bare Mo(110) surface, surface Mo atom (bonded to 10 Mo, and to 2 C of the adsorbate; 0.1 Å above the adsorbate-free surface's top heavy atom) beside intact adsorbed C2H4, at a coverage of 0.89/nm² by RPBE ΔSCF on r2SCAN+rVV10 geometries (remark: at best metastable, as a reacted form is lower) → core-level Mo 3d5/2 binding energy (from the Fermi level, calibrated to one measured line) 227.80 eV, core-level Mo 3d5/2 binding-energy shift (relative to the substrate's own line) -0.09 eV